First-principles data

According to r²SCAN, Al-site Cu at the Σ11 (113) symmetric grain boundary ([1-10] tilt axis) of L12-type Al3Sc (substituting on the most open Al site, one solute atom per 1.11 nm²) (remark: not checked against measurements) has a ΔE_seg from a substitutional site in bulk Al3Sc (negative = attractive) of 0.12 eV.